Calculated properties

BaPd4BiP2 (P4/mmm), As substitutional on Bi, 1 in every 4 substituted | DFT-HSE06 (remark: doubtful: it includes the strain energy of another functional's geometry) | substitution energy: 0.04 eV
TaMoN (P4/nmm), (110) surface, 4.3 Å film | DFT-HSE06 | density of states within about 0.2 eV of the Fermi energy: 0.337 states/eV per atom
InGaS2 (C2/m) | rev-vdW-DF2 | G_VRH: 18.10 GPa | VRH-averaged elastic modulus E: 45.23 GPa | frequency of the highest optical mode at Γ in the computed cell: 332.1 1/cm | ΔH_mix relative to GaS (R-3m) and InS (R-3m): 14.58 meV/atom | ν_VRH: 0.249
CdSbSe2I (C2/m), (100) surface, 13.5 Å thick | rev-vdW-DF2 | theoretical E_g^dir: 0.565 eV